First-principles data

With DFT-LDA, we obtain for In2SnTe in No. 122 an average volume per atom of 34.3 Å^3/atom.
With rev-vdW-DF2, we obtain for LaIrZn in No. 187 a formation energy of -0.49 eV/atom.
Calculations on GaAl2P2As in I-4m2 (+3% uniaxial strain along [110]) with PET-MAD-S 1.6 (machine-learned potential) yield an isotropic average of the lattice thermal conductivity tensor at 300 K of 42.32 W/(m K), a lattice thermal conductivity perpendicular to the c axis at 300 K of 49.07 W/(m K) and a κl,avg (300 K, no isotope scattering) of 43.42 W/(m K).
Calculations on Sn2S in No. 194 with DFT (r2SCAN) yield a calculated energy gap of 0.00 eV.
With hybrid DFT (HSE06), we obtain for Cs2SbOF5 in No. 107 (fixed Cs2BiOF5 cell) a calculated lowest direct band-gap energy E_dir of 5.012 eV.
With rev-vdW-DF2, we obtain for MgGa2Se4 in R-3m a formation energy of -0.77 eV/atom.
Calculations on Ag2CdTiS2Se2 in Fmm2 with SevenNet-l3i5 (machine-learned potential) yield a G_VRH of 11.97 GPa, a VRH Young's modulus of 33.26 GPa, a Poisson's ratio νH in the Hill approximation of 0.390, a vL (polycrystal) of 3.716 km/s, a vt (polycrystal) of 1.579 km/s and a Debye temperature from elastic constants of 179.7 K.
With optB88-vdW, we obtain for La2Cu2Sn in No. 71 (remark: doubtful: it includes the strain energy of another functional's geometry) a formation energy of -0.47 eV/atom.
With hybrid DFT (HSE06), we obtain for HfRhNiCu in Pmmm (-1.6% biaxial strain in the (001) plane) a calculated energy gap of 0.00 eV.
Calculations on InAl4Sb5 in I-4m2 with hybrid DFT (HSE06) yield a calculated lowest direct band-gap energy E_dir of 1.689 eV.
Calculations on Zr2Ta2SiGe in No. 63 with r2SCAN+D3(BJ)-ATM yield an average volume per atom of 18.2 Å^3/atom.
With PET-MAD-S 1.6 (machine-learned potential), we obtain for Ir5InAl4 in No. 123 a bulk modulus of 197 GPa.